{"formula": "the reaction N2* → 2 N* on Mo(110) precovered with 12.5 NH per nm²", "case": "1.12 nm² cell", "xc": "rev-vdW-DF2", "remark": "this method missed its lab check on clean surfaces' barriers; the layer rearranges into a higher form than its reference, and a lower one may exist", "activation barrier from the adsorbed reactant [eV]": 1.10, "reverse activation barrier from the separately adsorbed products [eV]": 2.94, "energy of the transition state relative to the gas-phase reactant [eV]": 0.51, "energy of the transition state less that on the clean surface, both relative to the gas [eV]": 1.50}
{"formula": "dissociation of adsorbed RuO2 into adsorbed RuO and O on N-precovered Ru(0001) (5.9 N atoms per nm²)", "case": "slab cell with a surface area of 1.02 nm²", "xc": "optB88-vdW//rev-vdW-DF2", "remark": "the same calculation in rev-vdW-DF2 missed its lab check on clean surfaces' barriers", "activation barrier from the adsorbed reactant [eV]": 0.45, "reverse activation barrier from the separately adsorbed products [eV]": 0.86, "energy of the transition state less that on the clean surface, both relative to the gas [eV]": 1.22}